DFT results

Crystal & Symmetry & Functional & Calculated direct band gap [eV] \\
\hline
NaF3 & R-3m & WC & 2.327 \\